Simulation summary

Task: estimate the MACE-MPA-0+D3(BJ) (machine-learned potential) result for wurtzite GaN (space group P6_3mc) (under biaxial strain of +3% in the (11-20) plane).
Answer: strain energy E_s 22.42 meV atom⁻¹ and average of the two in-plane principal stresses (tension taken as positive) 10.27 GPa

Q: What does PET-OMat-S (machine-learned potential) give for the Nb-W-Mo compound NbWMo2 (space group Cmm2) (under uniaxial strain of +3% in the [100] direction, other dimensions fixed)?
A: The strain energy E_s is 17.63 meV atom⁻¹ and the stress along the uniaxial loading direction (positive for tension) is 11.10 GPa.

Q: What does DFT-PBE give for β-CSi (under biaxial strain of +2% in the (001) plane)?
A: The strain energy E_s is 10.88 meV atom⁻¹ and the average of the two in-plane principal stresses (tension taken as positive) is 8.120 GPa.

Q: What does SevenNet-l3i5 (machine-learned potential) give for C2Ge2Si3Sn (space group Cm) (uniaxially strained by +1% along [001]) (remark: doubtful: it relaxed to a cell whose proportions differ from the given one's by over 8%)?
A: The strain energy E_s is 0.640 meV atom⁻¹ and the stress along the uniaxial loading direction (positive for tension) is 1.198 GPa.

Task: estimate the vdW-DF2 result for anti-K2NiF4-type OSb2Sr4 (+2.25% [100]/[001] shear strain).
Answer: strain energy E_s 1.199 meV atom⁻¹ and shear stress 0.552 GPa

Task: estimate the PET-OMAD-S (machine-learned potential) result for the rubidium potassium chloride RbKCl2 (space group P4/mmm) (uniaxially strained by -2.4% along [001]).
Answer: strain energy E_s 2.311 meV atom⁻¹ and stress along the uniaxial loading direction (positive for tension) -1.123 GPa

Task: estimate the PET-OMat-S (machine-learned potential) result for SrCr2As2 (space group I4/mmm) (+3.6% uniaxial strain along [001]) (remark: doubtful: it relaxed to a cell whose proportions differ from the given one's by over 8%).
Answer: strain energy E_s 4.217 meV atom⁻¹ and stress along the uniaxial loading direction (positive for tension) 1.927 GPa

Q: What does PET-OMat-S (machine-learned potential) give for the strontium barium titanium oxide SrBaTi2O6 (space group P4/mmm) (+2% biaxial strain in (001), no Poisson relaxation)?
A: The strain energy E_s is 11.64 meV atom⁻¹ and the average of the two in-plane principal stresses (tension taken as positive) is 6.957 GPa.

Q: What does DFT-PBEsol give for Mg2CdZn3O6 (space group Cm) (-2.25% uniaxial strain along [001])?
A: The strain energy E_s is 1.851 meV atom⁻¹ and the stress along the uniaxial loading direction (positive for tension) is -2.107 GPa.

Task: estimate the DFT-PBEsol result for the Li-Tl-Ga-Bi compound LiTl3Ga3Bi (space group P4mm) (+2.4% [110]/[001] shear strain).
Answer: strain energy E_s 0.513 meV atom⁻¹ and shear stress 0.338 GPa

Q: What does PET-OMAD-S (machine-learned potential) give for Co9S8 (space group Fm-3m) (-2% biaxial strain in the (001) plane)?
A: The strain energy E_s is 9.320 meV atom⁻¹ and the average of the two in-plane principal stresses (tension taken as positive) is -5.733 GPa.

Q: What does DFT-PBE give for a two-dimensional (2D) nanosheet of vanadium rhenium sulfide VReS4 (uniaxial Δa/a_0 = +4.5% at fixed transverse dimensions, with a the shortest lattice vector)?
A: The strain energy E_s is 20.05 meV atom⁻¹ and the uniaxial membrane stress (negative in compression) is 4.951 N/m.

Q: What does MACE-MPA-0 (machine-learned potential) give for the lithium zinc carbide LiZnC12 (space group P6/mmm) (under biaxial strain of -0.8% in the (11-20) plane) (remark: doubtful: it relaxed to a cell whose proportions differ from the given one's by over 8%)?
A: The strain energy E_s is 1.627 meV atom⁻¹ and the average of the two in-plane principal stresses (tension taken as positive) is -2.736 GPa.

Task: estimate the SevenNet-0 (machine-learned potential) result for CGaGeTa (space group P3m1) (+2% biaxial strain in (0001), no Poisson relaxation) (remark: doubtful: it relaxed to a cell whose proportions differ from the given one's by over 8%).
Answer: strain energy E_s 8.528 meV atom⁻¹ and average of the two in-plane principal stresses (tension taken as positive) 3.822 GPa

Task: estimate the DFT-PBEsol result for Ba2InNbO6 (space group P4/mmm) (+3% biaxial strain in the (001) plane).
Answer: strain energy E_s 23.94 meV atom⁻¹ and average of the two in-plane principal stresses (tension taken as positive) 8.487 GPa

Q: What does PET-OMat-S (machine-learned potential) give for the manganese iron nickel phosphide MnFeNi2P2 (space group Pmn2_1) (under biaxial strain of +1% in the (001) plane)?
A: The strain energy E_s is 1.803 meV atom⁻¹ and the average of the two in-plane principal stresses (tension taken as positive) is 2.585 GPa.

Task: estimate the DFT-PBEsol result for hexagonal-diamond Ge (space group P63/mmc) (-1.2% biaxial strain in the (0001) plane).
Answer: strain energy E_s 3.746 meV atom⁻¹ and average of the two in-plane principal stresses (tension taken as positive) -2.192 GPa

Task: estimate the DFT-PBE result for the tantalum niobium nitride TaNbN2 (space group Imm2) (under uniaxial strain of +3% in the [001] direction, other dimensions fixed).
Answer: strain energy E_s 16.89 meV atom⁻¹ and stress along the uniaxial loading direction (positive for tension) 16.75 GPa

Task: estimate the PET-MAD-S 1.6 (machine-learned potential) result for the Zr-Pt-Ni-Sn compound Zr2PtNiSn2 (space group R3m) (uniaxially strained by +1.5% along [1-100]).
Answer: strain energy E_s 2.148 meV atom⁻¹ and stress along the uniaxial loading direction (positive for tension) 2.215 GPa

Task: estimate the DFT (LDA) result for the scandium ruthenium germanide ScRuGe (space group P-62m) (under biaxial strain of -3.6% in the (0001) plane).
Answer: strain energy E_s 33.27 meV atom⁻¹ and average of the two in-plane principal stresses (tension taken as positive) -9.744 GPa

Task: estimate the DFT-PBEsol result for the magnesium cobalt fluoride Mg3CoF8 (space group Cmmm) (+2% biaxial strain in (100), no Poisson relaxation) (remark: doubtful).
Answer: strain energy E_s 6.073 meV atom⁻¹

Task: estimate the PET-OMat-S (machine-learned potential) result for FePtPdNi (space group Pmmm) (-1.2% biaxial strain in the (100) plane).
Answer: strain energy E_s 2.659 meV atom⁻¹ and average of the two in-plane principal stresses (tension taken as positive) -2.592 GPa

Q: What does DFT-PBEsol give for β-GaHO2 (+2% biaxial strain in (001), no Poisson relaxation)?
A: The strain energy E_s is 7.385 meV atom⁻¹ and the average of the two in-plane principal stresses (tension taken as positive) is 7.144 GPa.

Task: estimate the WC result for VFe2Al (space group Fm-3m) (+2% biaxial strain in the (110) plane, other dimensions held).
Answer: strain energy E_s 14.87 meV atom⁻¹ and average of the two in-plane principal stresses (tension taken as positive) 9.972 GPa

Q: What does PET-MAD-S 1.6 (machine-learned potential) give for kesterite-type Cu2MgS4Sn (under biaxial strain of +3% in the (001) plane)?
A: The strain energy E_s is 6.731 meV atom⁻¹ and the average of the two in-plane principal stresses (tension taken as positive) is 1.702 GPa.

Task: estimate the PET-OMAD-S+D3(BJ) (machine-learned potential) result for Mo2SSe2Te (space group Cm) (uniaxially strained by +1.2% along [001]).
Answer: strain energy E_s 1.352 meV atom⁻¹ and stress along the uniaxial loading direction (positive for tension) 1.948 GPa

Q: What does PET-OMAD-S (machine-learned potential) give for Ge2MoSi2W (space group C2/m) (under biaxial strain of +0.75% in the (010) plane)?
A: The strain energy E_s is 2.093 meV atom⁻¹ and the average of the two in-plane principal stresses (tension taken as positive) is 3.108 GPa.

Q: What does DFT-r2SCAN give for a two-dimensional (2D) nanosheet of HfSeTe (isotropic in-plane strain of +1%)?
A: The strain energy E_s is 1.558 meV atom⁻¹ and the average in-plane stress σ_2D (+ tensile, − compressive) is 0.765 N/m.

Task: estimate the PET-OMAD-S (machine-learned potential) result for Ge5Si6Sn (space group Cm) (+4.5% [010]/[100] shear strain).
Answer: strain energy E_s 4.358 meV atom⁻¹ and shear stress 1.378 GPa

Q: What does PET-OMAD-S (machine-learned potential) give for the platinum nickel silicide PtNiSi2 (space group Pmc2_1) (+4.5% [100]/[010] shear strain)?
A: The strain energy E_s is 8.383 meV atom⁻¹ and the shear stress is 4.460 GPa.

Task: estimate the DFT-PBEsol result for ScCu2InO4 (space group C2/m) (+1.5% uniaxial strain along [001], other dimensions held).
Answer: strain energy E_s 1.416 meV atom⁻¹ and stress along the uniaxial loading direction (positive for tension) 2.657 GPa

Q: What does Stillinger-Weber (force field) give for Cd4S3Se (space group Cm) (under biaxial strain of -1.5% in the (001) plane)?
A: The strain energy E_s is 4.476 meV atom⁻¹ and the average of the two in-plane principal stresses (tension taken as positive) is -1.913 GPa.